With rev-vdW-DF2, we obtain for an ordered monolayer of the carboxylic acid C11H5F17O2 (R-COOH → RCOO* + ½ H2, R = 1H,1H,2H,2H-perfluorodecyl) on clean Ni(111) single-crystal surface (surface density 2.4 molecules per nm², 1 in each cell) (remark: not checked against measurements) a SAM formation energy per molecule vs the unfunctionalized surface and gas-phase precursor (negative if exothermic) of -1.45 eV, a SAM formation energy per area vs the unfunctionalized surface and gas-phase precursor (favorable when negative) of -3.5 eV/nm² and a work function of the bare surface of 5.36 eV.
Calculations on one triplet O2 molecule in amorphous Na2Si2O5 with r2SCAN+rVV10 (remark: not checked against measurements; a learned potential made the glass; the search can miss sites where the gas takes an electron or reacts) yield a ΔE_sol (free gas → lowest-energy site, negative if exothermic, median over 5 cells) of -0.15 eV and a solution energy E_sol including ZPE at the lowest-energy site (vs. the free gas, negative = bound, median of 5 cells) of -0.11 eV.
Calculations on the reaction H2* → 2 H* on Al-terminated Al3Ti(110) precovered with 17.1 Al per nm² (A = 1.4 nm²) with RPBE//rev-vdW-DF2 (remark: DFT didn't follow the whole path; the clean surface's value is doubtful; it binds differently on the clean surface) yield a ΔΔE_TS (covered − clean, each vs. gas phase) of 0.60 eV.
With optB86b-vdW on r2SCAN geometries, we obtain for Li solute in tantalum nitride in P-6m2 (chemical potentials bounded by the elemental phases or spontaneous vacancy formation, competing compounds not considered) (remark: not checked against measurements; a structure wasn't relaxed in its final electronic state) a Q_int (equilibrium, Ta-rich, from the most stable site) of 6.29 eV and a Q_int (equilibrium, N-rich, from the most stable site) of 8.96 eV.
Calculations on interstitial O near the interface of amorphous HfO2 on amorphous InGa3Zn2O8 (3.4 Å into the amorphous HfO2 from interface 2, bonded to 2 Hf + 1 O at charge +2, bonded to 3 Hf at charge -2, Fermi level at the VBM of amorphous InGa3Zn2O8, against O2 molecules) with HISS (remark: one site in one model; not converged with the cell's size; not checked against measurements) yield a formation energy (q = +2) of -2.41 eV.
Calculations on a 3-layer stack of α-In2Se3-type Ga2Se3 (fourfold side down) in AbBcA BcCaB CaAbC stacking (sites lettered from the bottom, anions in capitals) with DFT (LDA) (remark: not checked against measurements; rough, as the gap is nearly or fully closed) yield an average electrostatic potential at the atoms of layer 2 relative to those of layer 1 (layers numbered from the bottom) of -572.3 mV and an average electrostatic potential at the atoms of layer 3 relative to those of layer 2 (layers numbered from the bottom) of -498.7 mV.
Calculations on Os on Au's site at the 1/2⟨110⟩ 60° dislocation in Au in Fm-3m (Burgers vector 1/2⟨110⟩, line along ⟨110⟩, glide plane (111), one defect per 8.7 Å of line) with DFT-PBEsol yield a nearest-neighbor distance of Os in the bulk of 2.84 angstrom and a q_Löwdin(Os), bulk of -0.28 e.
With DFT-r2SCAN, we obtain for tetragonal (P42/nmc) HfO2 co-doped with 9.38 at.% Sc and 9.38 at.% V (cation basis) (unstressed, disorder represented by a single Hf26Sc3V3O64 quasirandom cell) (remark: the same calculation in r2SCAN+rVV10 missed its lab check; the tetragonal cell is distorted, and is tetragonal only on average; the cell is held, and may deform if free; linear only in small fields) a direction-averaged clamped-strain static permittivity of 48.0, a lowest eigenvalue of the clamped static dielectric tensor of 20.5, an ε_2^S (static, ε_1^S ≤ ε_2^S ≤ ε_3^S, principal values) of 47.7 and a highest principal static relative permittivity at constant strain of 76.0.